dissociation of adsorbed SiFI₂ into SiI₂* and F* on Si-terminated t-MoSi₂(112) (tetragonal)
functional: RPBE//rev-vdW-DF2
remark: not checked against measurements; a pose with a barely broken bond is lower
energy of reaction with all species adsorbed separately: -0.35 eV

the transition state of the gas-phase protolysis WCl6 + HCOOH → W(HCOO)Cl5 + HCl, singlet path
functional: ωB97X-D3(BJ)
magnitude of the imaginary vibrational frequency: 159 1/cm
Hirshfeld group charge Q of the atoms originating from the first reactant: -0.01 e

the reaction Ti(N(CH3)2)3* → Ti(N(CH3)2)2* + N(CH3)2* on N/Ti-terminated TiN(100)
functional: rev-vdW-DF2
remark: this method puts whole depositions too far uphill
energy of reaction with all species adsorbed separately: 0.78 eV

cubic Y2O3 in Ia-3, interstitial Cl, in the lowest form on its migration path
functional: PBEsol
remark: a rival form or path lies close; not checked against measurements
defect relaxation volume in charge state -1 at E_F = E_VBM: 17.4 Å^3
relaxation volume in charge state -1 with the Fermi level at the conduction band minimum: 13.3 Å^3

non-crystalline Ga-Zn oxide with Ga and Zn in a 1:2 molar ratio
functional: r2SCAN
remark: a learned potential made the glass
share of Ga atoms that are 4-coordinate: 87 %
share of Ga atoms that are 5-coordinate: 12 %
share of Ga atoms that are 6-coordinate: 1 %

a-Si3N4 slab terminated by NH2 (4.3 nm⁻²) and NH (4.3 nm⁻²), reaction N-H* + MoOF4 → N-MoOF3* + HF at a full inhibitor layer of acetic acid (bound by AcOH + NH2* → C2H3O2* + NH3; 4.3 per nm²), less one molecule per cell,, 1.16 nm² cell
functional: HSE06-D3(BJ)//r²SCAN+rVV10
remark: not checked against measurements; its edge-sharing tetrahedra may be unusually reactive; one patch of a glass that a learned potential made; the slab has a lower form
E_TS relative to the separated reactants: -0.10 eV
activation energy from the adsorbed state: 1.09 eV
ΔE_TS = E_TS(with inhibitor) − E_TS(without inhibitor), best site on each surface: 0.75 eV
reaction energy before product desorption, relative to the separated reactants: -0.90 eV
energy of the separated products relative to the separated reactants: -0.37 eV

dissociative electron ionization of gaseous Mg(allyl) to the allyl cation, a neutral magnesium atom and 2 electrons
functional: B2GP-PLYP-D3(BJ)//ωB97X-D3(BJ)
remark: not checked against measurements
0 K thermochemical threshold energy: 8.56 eV

the Si vacancy on Si-terminated CsCl-type OsSi(111), ideal cut, lowest-energy termination
functional: r2SCAN
remark: not checked against measurements; this ideal face wouldn't be stable in equilibrium; uses lower magnetic states in which it wasn't relaxed
Vineyard attempt frequency ν*: 170 THz
magnitude of the transition-state imaginary frequency ν‡: 2.9 THz

cleavage of hydrogen from surface-bound CH3CHC, with CH2CHC and H both staying adsorbed, on θ-CuAl2(001) terminated by aluminum
functional: optB88-vdW//rev-vdW-DF2
remark: not checked against measurements
energy of reaction with all species adsorbed separately: 0.11 eV

the reaction Ir(acac)3* → Ir(acac)2* + acac* on Ir(111) precovered with 3.7 NH per nm², 1.61 nm² cell, acac: acetylacetonate
functional: harmonic transition-state theory on rev-vdW-DF2
remark: this method missed its lab check on clean surfaces' barriers; the search may have missed a lower arrangement of the layer; may be too fast, as any rise to the separated fragments isn't counted
log₁₀ of the forward rate constant k_f (s⁻¹) at 200 °C: -5.2
log₁₀ of the forward rate constant k_f (s⁻¹) at 300 °C: -2.6
log₁₀ of the forward rate constant k_f (s⁻¹) at 400 °C: -0.7
decadic logarithm of the reactive sticking coefficient at 300 °C in the absence of blocking by the layer: -11.9

aluminium arsenide in F-43m, no. 216, H in an interstitial site at the intrinsic (111) stacking fault, charge +1
functional: r2SCAN
hydrogen Bader net charge at the most energetically favourable site within the fault: -0.44 e
distance between hydrogen and its closest atom at the energetically most favorable site in the fault: 1.541 angstrom
QTAIM charge of H at a site remote from the fault: -0.46 e
shortest bond length of H in the bulk-like region away from the fault: 1.54 angstrom

wz-AlN with a cation-site Sc concentration of 50%, (0001) film at -1% biaxial strain, one quasi-random Al24Sc24N48 cell
functional: r2SCAN
remark: the same calculation in r2SCAN+rVV10 missed its lab check
ε_∞ perpendicular to c: 5.28
ε_∞,∥: 5.59